DFT results

According to PET-OMat-S (machine-learned potential), LiRuCd2 [Fm-3m] has a modulus of rigidity (Hill average) of 30.85 GPa, a polycrystalline Young's modulus (Hill) of 82.72 GPa, a C11 of 102.5 GPa, a C12 of 78.47 GPa, a C44 of 56.88 GPa and a Poisson's ratio (Voigt–Reuss–Hill average) of 0.341.
According to PET-OMAD-S (machine-learned potential), Al3Ga2In2Sb7 [I-4m2] has a modulus of rigidity (Hill average) of 24.44 GPa, a polycrystalline Young's modulus (Hill) of 62.33 GPa, a C11 of 85.33 GPa, a C12 of 18.63 GPa, a C13 of 35.52 GPa and a C33 of 66.51 GPa.
At the MACE-MPA-0 (machine-learned potential) level, Zr3Sn3N8 [Imm2] shows a modulus of rigidity (Hill average) of 57.85 GPa, a polycrystalline Young's modulus (Hill) of 153.4 GPa, a Poisson's ratio (Voigt–Reuss–Hill average) of 0.326, a longitudinal acoustic velocity (polycrystalline average) of 5.926 km/s, a polycrystalline shear wave velocity of 3.009 km/s and a Debye temperature (elastic) of 418.9 K.
At the DFT-r2SCAN level, HgCs2S [Fm-3m] shows a modulus of rigidity (Hill average) of 8.10 GPa, a polycrystalline Young's modulus (Hill) of 20.95 GPa, a C11 of 23.90 GPa, a C12 of 13.44 GPa and a C44 of 10.85 GPa.
According to AM05, wurtzite gallium nitride [P63mc] has a modulus of rigidity (Hill average) of 107.2 GPa, a polycrystalline Young's modulus (Hill) of 269.1 GPa, a C11 of 338.9 GPa, a C12 of 122.8 GPa and a C13 of 88.59 GPa. Measurements on it find a shear modulus of 121 GPa (wurtzite, single crystal, indentation), a Young's modulus of 305 GPa (hexagonal, Voigt average of measured single-crystal stiffnesses), a C11 of 390 GPa (wurtzite, single crystal, bulk), a C12 of 141 GPa (wurtzite, 300 K) and a C13 of 106 GPa (wurtzite).
At the DFT-PBE level, MgGeO3 (magnesium metagermanate) [Cm] shows a modulus of rigidity (Hill average) of 53.19 GPa, a polycrystalline Young's modulus (Hill) of 137.0 GPa, a Poisson's ratio (Voigt–Reuss–Hill average) of 0.288, a longitudinal acoustic velocity (polycrystalline average) of 6.452 km/s, a polycrystalline shear wave velocity of 3.523 km/s and a Debye temperature (elastic) of 522.3 K. Experimentally, MgGeO3 (ilmenite structure, R-3) has a longitudinal speed of sound of 7.97 km/s (polycrystal) and a transverse speed of sound of 4.21 km/s (polycrystal).
According to MACE-MPA-0 (machine-learned potential), Cs2AgSbI6 [P4/mmm] has a modulus of rigidity (Hill average) of 7.29 GPa, a polycrystalline Young's modulus (Hill) of 18.80 GPa, a C11 of 39.80 GPa, a C12 of 9.62 GPa, a C13 of 8.08 GPa and a C33 of 15.82 GPa.
According to PET-OMAD-S (machine-learned potential), Zn2PbN2 [P-3m1] has a modulus of rigidity (Hill average) of 50.44 GPa, a polycrystalline Young's modulus (Hill) of 132.0 GPa, a C11 of 188.9 GPa, a C12 of 80.10 GPa, a C13 of 86.10 GPa and a C33 of 157.1 GPa.
At the MACE-MPA-0 (machine-learned potential) level, TiW2ZrSi4 [Pm] (remark: doubtful: it relaxed to a cell whose proportions differ from the given one's by over 8%) shows a modulus of rigidity (Hill average) of 62.31 GPa and a polycrystalline Young's modulus (Hill) of 165.6 GPa.
At the MACE-MPA-0 (machine-learned potential) level, MgGeN2 (magnesium germanium nitride) [R3m] shows a modulus of rigidity (Hill average) of 64.12 GPa, a polycrystalline Young's modulus (Hill) of 163.9 GPa, a C11 of 238.6 GPa, a C12 of 75.81 GPa, a C13 of 50.36 GPa and a C33 of 277.7 GPa.
At the SevenNet-0 (machine-learned potential) level, ZrGeO4 (zirconium germanate) [Cmmm] shows a modulus of rigidity (Hill average) of 96.63 GPa, a polycrystalline Young's modulus (Hill) of 248.9 GPa, a Poisson's ratio (Voigt–Reuss–Hill average) of 0.288, a longitudinal acoustic velocity (polycrystalline average) of 7.695 km/s, a polycrystalline shear wave velocity of 4.198 km/s and a Debye temperature (elastic) of 617.5 K.
According to Tersoff (force field), 2H-Si0.5Ge0.5 has a modulus of rigidity (Hill average) of 56.95 GPa, a polycrystalline Young's modulus (Hill) of 140.1 GPa and a ΔE relative to P3m1 of 1.14 meV per atom.